IrLuSi3 in I4mm, #107 was studied in SevenNet-0 (machine-learned potential), where its lowest optical phonon frequency at Γ (imaginary shown as negative) equals 60.21 cm⁻¹.
Within r²SCAN, BaCF in C2/m (+1.2% biaxial strain in the (001) plane) is found to have a length of lattice vector a of 7.807 Å, a lattice parameter b of 4.435 Å, a c of 7.574 Å, a ρ_calc of 4.279 g/cm^3, an average nearest-neighbour interatomic distance of 2.175 Å and a shortest bond length from Ba to its first coordination sphere of 2.636 Å.
AlIn4As3Sb2 in R3m, #160 (+1.5% biaxial strain in (0001), no Poisson relaxation) was studied in r²SCAN, where its lowest optical phonon frequency at Γ (imaginary shown as negative) equals 29.50 cm⁻¹.
Cd4SnS3Se2 in Imm2 (on the lattice of Pb4SnS3Se2) was studied in PBEsol, where its density of states N(E) averaged over approximately EF ± 0.2 eV equals 0.077 states/eV per atom.